{"compound": "FrK2H3", "space_group": "P-3m1", "method": "HSE06", "theoretical bandgap energy [eV]": 3.3}